Calculated properties

1. trigonal SnSi5C6 in P3m1: PET-OMat-S (machine-learned potential) C44 135.2 GPa, Poisson's ratio (Hill) 0.169, Vickers hardness (empirical model) 23.49 GPa, longitudinal sound velocity vl (polycrystalline) 9.863 km s⁻¹, aggregate shear-wave velocity VS 6.224 km s⁻¹, Debye temperature from elastic constants 905.7 K
2. rhombohedral ScGaF6 in R-3: PET-MAD-S 1.6 (machine-learned potential) C44 45.88 GPa, Poisson's ratio (Hill) 0.033, longitudinal sound velocity vl (polycrystalline) 4.222 km s⁻¹, aggregate shear-wave velocity VS 2.935 km s⁻¹, Debye temperature from elastic constants 400.6 K